Simulation summary

compound	space group	case	method	remark	result
SiO$_{2}$ in non-crystalline form	-	one Cl2 molecule, at rest in the deepest energy well of a single cell, centered 3.34 Å from the closest atom of the undisturbed matrix, with a closest contact of 2.79 Å between Cl and O	r2SCAN+rVV10	a learned potential made the glass	net Bader charge on the molecule -0.01 e; intramolecular bond distance 1.990 Å; displacement of the most displaced atom of the amorphous host 0.02 Å; glass-network distortion energy ΔE$_{dist}$ 0.01 eV
Si vacancy on the Si-terminated (211) surface of CuAl$_{2}$-type Ta$_{2}$Si	-	surface reconstruction not considered	RPBE	the same calculation in r2SCAN missed its lab check on pure metals' adatoms; its lowest form is Ta vacancy plus Ta on Si's site; another, rearranged cut of this plane is lower; this ideal face wouldn't be stable in equilibrium	migration barrier along [-111] 2.39 eV; Q$_{∥}$ (E$_{f}$ + E$_{m}$) for diffusion parallel to [-111], stoichiometric crystal at 300 °C 3.57 eV; ΔE$_{mig}$ (∥ [-111], relative to lowest metastable state on path) 1.93 eV
V_O filled by one H in low-density amorphous InGaZnO$_{4}$ (mass density 5.53 g/cm³)	-	mean value over the sites	DD-PBE0	a learned potential made the glass; not checked against measurements; some of its traps are shallow in r2SCAN, and may ionise in a larger cell	(1−/1+) CTL below the CBM -0.04 eV; (+1/-1) charge transition level below the conduction band minimum, after any downhill hop in each charge state -0.15 eV
wurtzite Al$_{0.75}$Sc$_{0.25}$N co-doped with Hf on 8.33% of cation sites and C on 8.33% of anion sites	-	σ = 0, single SQS configuration, Al$_{32}$Sc$_{12}$Hf$_{4}$C$_{4}$N$_{44}$	DFT (PBEsol)	the same calculation in r2SCAN+rVV10 missed its lab check	electromechanical coupling coefficient k_t² 20.5 %
free-standing HfO$_{2}$ slab (parent phase: antipolar orthorhombic Pbca, orientation: (001), cation layers: 2)	-	bare slab, Miller indices for a 10.0 × 5.2 × 5.0 Å cell	HSE06 on r2SCAN+rVV10 geometries	not checked against measurements; the film left that phase as it relaxed, and what it became depends on the search	surface excess energy per unit area relative to the parent crystal, averaged over both sides 1.277 J m-2; ΔE vs. bulk monoclinic (P21/c) 1094.7 meV per cation; unsigned vacuum potential jump ΔV$_{vac}$ between opposite faces 0.00 eV
the gas-phase dissociative ionization e⁻ + CClBr → CBr + Cl⁺ + 2 e⁻	-	-	PBE0-D3(BJ)//ωB97X-D3(BJ)	-	0 K thermochemical limit for the reaction 16.40 eV
β-Si3N4(0001) with 6.0 NH2 and 6.0 NH per nm²	-	Cl atom (in Cl4W; bonded to W; one of 4 alike) of the adsorbed product of the step N-H* + WCl5 → N-WCl4* + HCl, coverage 0.67 per nm²	r2SCAN+rVV10	the product may have lower forms	d_Cl-W 2.34 Å; vertical distance above the highest heavy atom of the adsorbate-free surface 2.2 Å
Ti in the Σ7 (0001) twist grain boundary of HCP Ru	-	replacing the most tightly squeezed ruthenium atom, one solute atom for every 1.33 nm²	r2SCAN meta-GGA	this method missed its lab check	segregation energy ΔE$_{seg}$ from a bulk Ru substitutional site (negative if bound) -0.08 eV
gas-phase dissociation Al(allyl)3 → Al(allyl)2 + allyl	-	-	r2SCAN-D4//ωB97X-D3(BJ)	not checked against measurements	bond dissociation energy at 0 K 2.32 eV
H$_{2}$S adsorbed on a bare InP(110) slab	-	undissociated, 0.68 molecules/nm²	HSE06-D3//r2SCAN+rVV10	the same calculation in r2SCAN+rVV10 missed its lab check	electronic adsorption energy ΔE$_{ads}$, exothermic negative -0.97 eV
the reaction CCHCHC* → CHCHC* + C* on Ir(211)	-	-	RPBE//rev-vdW-DF2	not checked against measurements	reaction energy with each species adsorbed separately -0.30 eV
Si(001)–Si$_{4}$O$_{5}$N$_{2}$ interface	-	Si atom (bonded to 1 H at 1.49 Å, 2 O at 1.62 to 1.64 Å and 1 Si at 2.48 Å; bonded to the added H; 0.1 Å into the Si from the interface) at interstitial H (charge 0; spin moment 1 μB; 0.4 Å into the Si from the interface) in a stack	r2SCAN ΔSCF on HSE06 geometries	atoms' shifts narrowly missed their lab check; one small model of the interface; the mean of any spin-split line; the frozen core made Si's shifts 12% too large in test molecules	Si 2p XPS chemical shift from the mean binding energy inside the defect-free silicon 2.07 eV
thermal ALD of Ni2Si on Ni-terminated δ-Ni2Si(100) (axes b < a < c) from NiCp(NO), then Si2Cl6, then H2	-	doses: 10 Pa for 2 s then 100 Pa for 10 s then 100 Pa for 10 s, with 5 s purges	a mean-field microkinetic model on rev-vdW-DF2 (worse than guessing on published processes)	this model missed its lab check; the precursor already loosens a ligand as it lands; the model has no sink for the precursor's carbon, so any that stays limits growth; no sign that the precursor is stable; rests on which adsorbates are assumed to crowd each other; the precursor may go on decomposing, so the real window may end far lower; the film may be impure; a dose's limit may be the assumed depth at some temperatures	atomic layer deposition window, upper temperature (scanned 50–400 °C) 400 °C
TaSi2	P6222	Mn on Ta's site	RPBE on r2SCAN geometries	-	magnetic moment on the Mn atom 1.68 Bohr magnetons
loss of a C atom from CCC* to the Si-terminated Mo$_{3}$Si(110) surface, leaving C2* + C*	-	-	r2SCAN+rVV10//rev-vdW-DF2	not checked against measurements	reaction energy with each species adsorbed separately 0.35 eV
N transfer from adsorbed CH$_{3}$C(CH$_{2}$)(CH$_{3}$)N to the Mo/Si-terminated tetragonal MoSi$_{2}$(110) surface to give CH$_{3}$C(CH$_{2}$)CH$_{3}$* and N*	-	-	r2SCAN+rVV10//rev-vdW-DF2	the same calculation in rev-vdW-DF2 missed its lab check	activation energy from the adsorbed reactant 0.49 eV
gas-phase dissociative electron attachment e⁻ + RhMe2 → RhMe⁻ + CH3	-	-	PBE0-D3(BJ)//ωB97X-D3(BJ)	not checked against measurements	0 K thermochemical limit for the reaction 1.52 eV
am-Ga$_{2}$O$_{3}$	-	O atom (bonded to 4 Ga; 2.70 Å from the defect) at interstitial H (charge -1; as a hydroxyl; nearest metals Ga at 2.3 Å, Ga at 2.5 Å, Ga at 2.6 Å, Ga at 2.9 Å and Ga at 3.2 Å)	HSE06 on r2SCAN geometries	such values missed their lab check; a learned potential made the glass; metals trap two of the electrons, and in HSE06 such forms are almost never as stable as charge +1; includes a lasting rearrangement of the glass	oxygen-17 quadrupolar coupling C_Q -2.98 MHz
wurtzite AlN with Mg on 25% of the cation sites and Hf on 25% of the cation sites, with the dopants confined to every second basal plane	-	stress-free, Al24Mg12Hf12N48 cell, single domain	r2SCAN+rVV10	not checked against measurements	piezoelectric coefficient e$_{33}$ 2.08 C m⁻²; piezoelectric coefficient e$_{31}$ -0.55 C m⁻²; piezoelectric coefficient e$_{15}$ -0.35 C m⁻²; e31,f -1.82 C m⁻²
the reaction acac* → CH3CCHC(CH3)O* + O* on Al/Ni-terminated NiAl(110)	-	acac: acetylacetonate	optB88-vdW//rev-vdW-DF2	the same calculation in rev-vdW-DF2 missed its lab check	activation energy from the adsorbed reactant 0.58 eV
the fcc Ir(111) / about 10 Å of melt-quenched Ta2N / fcc Ir(111) junction	-	the lowest in energy of 3 small samples, listed from the bottom up, close-packed rows parallel, the two leads twinned	RPBE	the same calculation in r2SCAN missed its lab check; a learned potential made the glass	minimum rigid work of separation over all cuts 3.02 J m-2; relaxed work of separation at the weakest unrelaxed cut 2.84 J m-2; rigid work of adhesion of the bottom Ir/Ta$_{2}$N interface 5.71 J m-2; rigid W$_{sep}$ between the Ta$_{2}$N and the upper Ir 5.43 J m-2
gas-phase dissociative electron attachment e⁻ + Ge(hmds) → Ge + hmds⁻	-	hmds: bis(trimethylsilyl)amido	PBE0-D3(BJ)//ωB97X-D3(BJ)	not checked against measurements; an atom's spin-orbit lowering may be too small	0 K thermochemical limit for the reaction 1.29 eV
c-indium oxide	-	V$_\text{In}$–Si$_\text{In}$ complex, charge state -2, on the In site with 6 O neighbors at 2.18 Å and the In site with 6 O neighbors at 2.13–2.23 Å	r2SCAN meta-GGA	-	net Bader charge of one indium atom located 4.5 Å from the centre of the defect 1.93 e; net Bader charge of one indium atom located 5.0 Å from the centre of the defect 1.93 e
NO on an initially clean (010) face of NiSi, orthorhombic Pnma cell, shortest axis b	-	coverage 0.89 per nm², reacted: split into N (on Ni and Si) and O (on Si), 1 N-O bond opened	RPBE	not checked against measurements; the thin slab distorts; the surface is metastable, as it has a lower form; other products may be lower	ΔE$_{ads}$, reactive, from the gas phase (exothermic < 0) -4.66 eV